First-principles data

a single Cr adatom on Au(111) / DFT (PBEsol) (remark: the same calculation in r2SCAN+rVV10 missed its lab check on metal adatoms) / adatom adsorption energy E_ads (gas-phase atom as zero, negative if bound): -2.689 eV
Mg/Rh(100) (single adatom) / DFT (PBEsol) (remark: the same calculation in r2SCAN+rVV10 missed its lab check on metal adatoms) / adatom adsorption energy E_ads (gas-phase atom as zero, negative if bound): -3.180 eV